PET-OMAD-S (machine-learned potential) gives Ba3CaS4 (Pm-3m) a formation enthalpy of -2.06 eV atom⁻¹.
PBEsol predicts that Li₂AuGe (F4̄3m, #216) has an electronic density of states near the Fermi level (within about 0.2 eV) of 0.256 states/eV per atom, a mean Fermi velocity ⟨v_F⟩ of 9.759 10⁵ m/s, a G_Hill of 35.81 GPa, an E_Hill of 92.16 GPa, a C11 of 90.31 GPa and a C12 of 62.88 GPa.
PBEsol predicts that B₆P (boron subphosphide) (R3̄m, #166) has a calculated smallest valence-to-conduction band gap at the same k-point of 2.418 eV.
PBEsol gives BeZn₂S₃ (P3m1, #156) an a-axis length of 3.670 angstrom, a unit-cell parameter c of 9.028 angstrom, a mass density of 3.721 g cm⁻³, a mean nearest-neighbour distance of 2.205 angstrom, a smallest first-neighbour distance of zinc of 2.285 angstrom and a d_max from Zn to its first coordination shell of 2.313 angstrom.